DFT results

Task: estimate the hybrid DFT (HSE06) result for a Pb-for-Cu substitution (Pb_Cu) (site 2 of 2) in mohite (Cu2SnS3) (1 out of 12).
Answer: substitution energy E_sub 1.75 eV

Task: estimate the DFT (LDA) result for a Ge-for-N substitution (Ge_N) in Na5MoNO4 [Cmcm, #63] (1 out of 4) (remark: doubtful: it includes the strain energy of another functional's geometry).
Answer: substitution energy E_sub 3.51 eV

Q: What does SCAN+rVV10 give for Zn2CrAl3O8 [R-3m, #166]?
A: The highest spin magnetic moment among all atomic sites is 2.842 μB.

Q: What does DFT (r2SCAN) give for a (001)-oriented surface of LaPt2Zn4 [P42/mnm, #136] (thickness t = 10.5 Å)?
A: The mean distance to the closest neighbouring atom is 2.616 Å, the vertical distance between the film's topmost and bottommost nuclei is 8.386 Å and the closest atom–atom distance is 2.539 Å.

Task: estimate the HSE03 result for a (110)-oriented surface of AlVO4 [Cmcm, #63] (thickness t = 9.1 Å).
Answer: electron affinity 6.17 eV

Task: estimate the DFT-PBEsol result for a neutral Ni-on-Nb antisite defect (Ni_Nb) (site 2 of 2) in Nb3Ni5Sb5 [C2, #5] (supercell size: 26 atoms).
Answer: calculated highest occupied to lowest unoccupied eigenvalue gap 0.000 eV

Task: estimate the DFT (LDA) result for a (110)-oriented surface of Rh3Ni [Pmmm, #47] (thickness t = 8.6 Å).
Answer: N(E) within ~0.2 eV of E_F 1.792 states/eV per atom

Q: What does hybrid DFT (HSE06) give for a (100)-oriented surface of MoPtNi2 [I4/mmm, #139] (thickness t = 9.3 Å)?
A: The N(E) within ~0.2 eV of E_F is 0.574 states/eV per atom.

Task: estimate the SevenNet-0 (machine-learned potential) result for CoNi3Cu3 [R3m].
Answer: Voigt–Reuss–Hill shear modulus 51.92 GPa, Hill Young's modulus E_H 142.1 GPa, elastic modulus C11 279.4 GPa, elastic modulus C12 156.5 GPa, elastic modulus C13 119.8 GPa and elastic modulus C33 278.0 GPa

Task: estimate the hybrid DFT (HSE06) result for the (110) surface of MgBeSe2 [I-42d] (4.0 Å film).
Answer: calculated bandgap 4.38 eV

Task: estimate the hybrid DFT (HSE06) result for Ge substituting for Sb (4-fold site) in Ru9Zn7Sb8 [Fm-3m] (1 in 8).
Answer: substitution energy E_sub 0.78 eV

Q: What does hybrid DFT (HSE06) give for a neutral Au vacancy (V_Au) in Heusler ScAu2Al (supercell size: 32 atoms)?
A: The N(E) within ~0.4 eV of E_F is 0.370 states/eV per atom.